DFT results

Crystal & Case & Functional & Bader charge on K for defect charge state q = +1 [e] & Bader charge on K for defect charge state q = -1 [e] & Bader charge on K for defect charge state q = -3 [e] \\
\hline
rhombohedral barium titanium oxide & K-for-Ti substitution & r²SCAN & 0.81 & 0.79 & 0.76 \\